{"compound": "YHf4N6", "space_group": "Cmcm, orthorhombic", "system": "(130) face", "method": "PET-MAD", "adsorption energy of whole H2O by a learned potential, which relaxed the structures [eV]": -1.09}